crystal, space group, system, method, remark, calculated widest gap near the Fermi level [eV]
ZrRuI6, P31m, "neutral Zr-on-I antisite (site 2 of 2), 24-atom cell", rVV10, doubtful, 0.280